Calculated properties

At the r2SCAN level, interstitial manganese in beta-Ga2O3 (most stable configuration on the diffusion path) (remark: a rival form or path lies close; not checked against measurements) shows a relaxation volume (charge +3, Fermi level at the valence band top) of 16.3 Å³ and a relaxation volume (charge +3, Fermi level at the conduction band bottom) of 38.0 Å³. According to r2SCAN, interstitial carbon in 4H-CSi (charge-state-specific ground-state geometry) (remark: the spin is unsure; not checked against measurements) has a relaxation volume (charge 0) of 13.4 Å³, a slope of the formation energy with tensile biaxial strain in the (001) plane (charge 0) of -365 meV/%, a slope of the formation energy with tensile strain under uniaxial stress along [100] (charge 0, minimum over orientations) of -198 meV/% and a slope of the formation energy with tensile strain under uniaxial stress along [100] (charge 0, maximum over orientations) of -41 meV/%. At the r2SCAN level, Ir on Ga's site in InGaZnO4 (P2/m) (with its cations ordered, in its lowest form at each charge) (remark: not checked against measurements) shows a relaxation volume (charge +2, Fermi level at the valence band top) of 10.5 Å³, a relaxation volume (charge +2, Fermi level at the conduction band bottom) of 16.8 Å³, a slope of the formation energy with tensile biaxial strain in the (001) plane (charge +2, Fermi level at the valence band top) of 22 meV/% and a slope of the formation energy with tensile strain under uniaxial stress along [100] (charge +2, Fermi level at the valence band top) of -12 meV/%. According to PBEsol, a hafnium substitutional in Rh (remark: this method missed its lab check) has a relaxation volume of 5.5 Å³, a slope of the formation energy with tensile biaxial strain in the (111) plane of -149 meV/% and a slope of the formation energy with tensile strain under uniaxial stress along [100] of -40 meV/%. According to r2SCAN, F on O's site next to a vacancy of La in hexagonal La2O3 (P-3m1) (in its lowest form at each charge) (remark: not checked against measurements) has a relaxation volume (charge -4, Fermi level at the valence band top) of 11.2 Å³, a relaxation volume (charge -4, Fermi level at the conduction band bottom) of 10.0 Å³, a slope of the formation energy with tensile biaxial strain in the (001) plane (charge -4, Fermi level at the valence band top) of -290 meV/%, a slope of the formation energy with tensile strain under uniaxial stress along [100] (charge -4, Fermi level at the valence band top, minimum over orientations) of -62 meV/% and a slope of the formation energy with tensile strain under uniaxial stress along [100] (charge -4, Fermi level at the valence band top, maximum over orientations) of -53 meV/%. At the r2SCAN level, N migration by the interstitial mechanism in TiAl (P4/mmm) (at the highest saddle for diffusion within the (001) plane, N next to 2 Al and 2 Ti) (remark: run without spin, though r2SCAN would give the crystal moments; rough, from a coarse k-mesh) shows a relaxation volume of 6.9 Å³. According to HSE06, an oxygen atom occupying a phosphorus lattice site in InP (charge-state-specific ground-state geometry) has a relaxation volume (charge 0) of -19.1 Å³, a slope of the formation energy with tensile biaxial strain in the (001) plane (charge 0) of 77 meV/% and a slope of the formation energy with tensile strain under uniaxial stress along [110] (charge 0) of 38 meV/%. According to r2SCAN, a vacant silicon site in Rh2Si (#62) has a relaxation volume (192-site supercell) of -6.2 Å³ and a distance from the vacant site to the nearest Rh atom of 2.28 Å. According to r2SCAN, an arsenic atom occupying a silicon lattice site in β-N4Si3 (charge-state-specific ground-state geometry) (remark: not checked against measurements) has a relaxation volume (charge -3, Fermi level at the valence band top) of 9.7 Å³, a relaxation volume (charge -3, Fermi level at the conduction band bottom) of 2.8 Å³, a slope of the formation energy with tensile biaxial strain in the (001) plane (charge -3, Fermi level at the valence band top) of -248 meV/%, a slope of the formation energy with tensile strain under uniaxial stress along [100] (charge -3, Fermi level at the valence band top, minimum over orientations) of -143 meV/% and a slope of the formation energy with tensile strain under uniaxial stress along [100] (charge -3, Fermi level at the valence band top, maximum over orientations) of -24 meV/%. According to r2SCAN, a silicon atom occupying a nitrogen lattice site in GaN (charge-state-specific ground-state geometry) (remark: not checked against measurements) has a relaxation volume (charge -1, Fermi level at the valence band top) of 18.5 Å³, a relaxation volume (charge -1, Fermi level at the conduction band bottom) of 12.8 Å³, a slope of the formation energy with tensile biaxial strain in the (001) plane (charge -1, Fermi level at the valence band top) of -305 meV/% and a slope of the formation energy with tensile strain under uniaxial stress along [100] (charge -1, Fermi level at the valence band top) of -103 meV/%. According to r2SCAN, interstitial zinc in bixbyite In2O3 (most stable configuration on the diffusion path) (remark: not checked against measurements) has a relaxation volume (charge +2, Fermi level at the valence band top) of 8.4 Å³ and a relaxation volume (charge +2, Fermi level at the conduction band bottom) of 19.2 Å³. At the HSEsol level, a tin atom occupying a hafnium lattice site in monoclinic HfO2 (#14) (charge-state-specific ground-state geometry) (remark: not checked against measurements) shows a relaxation volume (charge 0) of 0.0 Å³, a slope of the formation energy with tensile biaxial strain in the (001) plane (charge 0) of 28 meV/% and a slope of the formation energy with tensile strain under uniaxial stress along [100] (charge 0) of 1 meV/%. At the PBEsol level, a vacant aluminum site next to a hafnium atom occupying an aluminum lattice site in alpha-Al2O3 (#167) (most stable configuration on the diffusion path) (remark: not checked against measurements) shows a relaxation volume (charge -2, Fermi level at the valence band top) of 13.5 Å³ and a relaxation volume (charge -2, Fermi level at the conduction band bottom) of -2.8 Å³. According to r2SCAN, interstitial nitrogen in ordered Hf0.5Zr0.5O2 (#7) (alloy with ordered site occupancies, energetically preferred defect structure taken separately for each charge) (remark: not checked against measurements) has a relaxation volume (charge -1, Fermi level at the valence band top) of 5.1 Å³, a relaxation volume (charge -1, Fermi level at the conduction band bottom) of 3.0 Å³, a slope of the formation energy with tensile biaxial strain in the (001) plane (charge -1, Fermi level at the valence band top) of -40 meV/% and a slope of the formation energy with tensile strain under uniaxial stress along [100] (charge -1, Fermi level at the valence band top) of -1 meV/%. According to r2SCAN, a technetium atom occupying a magnesium lattice site in MgO (charge-state-specific ground-state geometry) (remark: not checked against measurements) has a relaxation volume (charge +1, Fermi level at the valence band top) of 3.3 Å³ and a relaxation volume (charge +1, Fermi level at the conduction band bottom) of 13.1 Å³. According to RPBE, the N–vacancy complex in Co (#194) (ferromagnetic, N with 5 Co neighbors) (remark: rough, from a coarse k-mesh) has a relaxation volume of 2.1 Å³.